Computed values

- CdTe (cadmium(II) telluride) in F-43m, under uniaxial compression along [100], all other stress components relaxed: DFT (r2SCAN) (remark: past the first instability in r2SCAN) shortest Cd-Te distance (among the unstrained crystal's neighbours, at the highest stress) 2.85 Å, longest Cd-Te distance (among the unstrained crystal's neighbours, at the highest stress) 2.85 Å